Computed values

[PBEsol] Pd5Cu2Sb in Fmmm, neutral Vac_{Pd} center (site 1 of 3), 32-atom cell, from the pure elements: defect formation enthalpy ΔHf = 0.66 eV
[WC] Mg14InSn in P4/mmm, neutral N_{i} center, 32-atom cell, from the pure elements (remark: doubtful: it includes the strain energy of another functional's geometry): defect formation enthalpy ΔHf = -2.00 eV
[SCAN+rVV10] BaMg2Ag4Zn in R-3m, neutral Ba interstitial, 32-atom cell, from the pure elements (remark: doubtful: it includes the strain energy of another functional's geometry): defect formation enthalpy ΔHf = 1.32 eV
[PBEsol] SnGe2 in Pmm2, neutral Vac_{Ge} center (site 8 of 8), 24-atom cell, Sn-rich: defect formation enthalpy ΔHf = 1.29 eV
[WC] NiAg4Al5 in Pm, neutral Vac_{Al} center (site 4 of 5), 40-atom cell, from the pure elements (remark: doubtful: it includes the strain energy of another functional's geometry): defect formation enthalpy ΔHf = 0.70 eV
[PET-OMat-S (machine-learned potential)] Mo5CuAl2 in P-4m2, neutral Vac_{Al} center, 32-atom cell, from the pure elements: defect formation enthalpy ΔHf = 3.31 eV
[MACE-MPA-0 (machine-learned potential)] In6Se3S2 in C2/m, neutral Vac_{In} center (next to 3 S), 33-atom cell, from the pure elements: defect formation enthalpy ΔHf = 0.40 eV
[HSE06] Ti4AuC2Sb in P-6m2, neutral Vac_{Au} center, 32-atom cell, from the pure elements (remark: doubtful: it includes the strain energy of another functional's geometry): defect formation enthalpy ΔHf = 1.78 eV
[r²SCAN] W2SeTe3, neutral Te-on-Se antisite in a sheet, 36-atom cell, from the pure elements: defect formation enthalpy ΔHf = 0.69 eV
[optB86b-vdW] BaCaCu2Si2 in P-3m1, neutral Si-on-Cu antisite, 24-atom cell, from the pure elements (remark: doubtful: it includes the strain energy of another functional's geometry): defect formation enthalpy ΔHf = -0.94 eV
[WC] Be2Hg5Te7 in Cm, neutral Vac_{Te} center (site 1 of 7), 42-atom cell, from the pure elements (remark: doubtful: it includes the strain energy of another functional's geometry): defect formation enthalpy ΔHf = 1.48 eV
[HSE06] CuInHfSe4 in Imma, neutral Se vacancy (next to 1 Cu, 1 Hf and 2 In), 28-atom cell, from the pure elements (remark: doubtful: it includes the strain energy of another functional's geometry): defect formation enthalpy ΔHf = 2.80 eV
[PBEsol+D3(BJ)] ordered CdSe0.5Te0.5 in Pm, neutral Cu_{i} center, 24-atom cell, from the pure elements (remark: doubtful: it includes the strain energy of another functional's geometry): defect formation enthalpy ΔHf = 1.58 eV
[PBEsol] Rb2KAt3 in P-3m1, neutral Vac_{K} center, 24-atom cell, from the pure elements: defect formation enthalpy ΔHf = 3.96 eV
[rVV10] PdSe6Br2 in P-1, neutral Se vacancy (site 3 of 3), 27-atom cell, from the pure elements: defect formation enthalpy ΔHf = 0.68 eV
[PBEsol] Y8PtGe3Te4 in R-3m, neutral Vac_{Te} center (site 2 of 2), 32-atom cell, from the pure elements: defect formation enthalpy ΔHf = 3.76 eV
[N12] Mg2Cd2SeTe3 in R3m, neutral Se_{i} center, 32-atom cell, from the pure elements (remark: doubtful: it includes the strain energy of another functional's geometry): defect formation enthalpy ΔHf = 0.94 eV
[HSE06] Ti5Se8 in C2/m, neutral Vac_{Se} center (site 1 of 3), 26-atom cell, Se-rich (remark: doubtful: it includes the strain energy of another functional's geometry): defect formation enthalpy ΔHf = 3.21 eV
[SCAN+rVV10] TaW2Mo5 in I4/mmm, neutral Mo_{W} center, 32-atom cell, from the pure elements (remark: doubtful: it includes the strain energy of another functional's geometry): defect formation enthalpy ΔHf = 0.04 eV
[r²SCAN] Zr2PtPd5 in Pbam, neutral Zr vacancy, 32-atom cell, from the pure elements: defect formation enthalpy ΔHf = 3.33 eV
[HSE06+D3(BJ)] YSnSe2O in P4/nmm, neutral Se-on-Sn antisite, 30-atom cell, from the pure elements (remark: doubtful: it includes the strain energy of another functional's geometry): defect formation enthalpy ΔHf = 1.76 eV
[PET-OMAD-S (machine-learned potential)] Sr2Au2Sb in C2/m, neutral Au_{i} center, 30-atom cell, from the pure elements: defect formation enthalpy ΔHf = 0.83 eV
[PBEsol] Mg4NiAu2 in R-3m, neutral Au_{Mg} center (7-fold site), 28-atom cell, from the pure elements: defect formation enthalpy ΔHf = 0.53 eV
[r²SCAN+SOC] SrAuSi in P63/mmc, neutral Au vacancy, 24-atom cell, from the pure elements (remark: doubtful: it includes the strain energy of another functional's geometry): defect formation enthalpy ΔHf = 2.35 eV